Simulation summary

Compound  System  Theory  Remark  Binding energy (positive if bound) relative to a free H atom and a free F atom (Fermi level at mid-gap of orthorhombic Hf0.5Zr0.5O2) [eV]  Binding energy (positive if bound) relative to a free H atom and a free F atom (Fermi level at the CBM of orthorhombic Hf0.5Zr0.5O2) [eV]
O vacancy with added H and F near the interface of orthorhombic Hf0.5Zr0.5O2(100) on amorphous SiO2  in orthorhombic Hf0.5Zr0.5O2, 0.3 Å from interface 1  HISS  one site in one model; not checked against measurements  7.28  7.73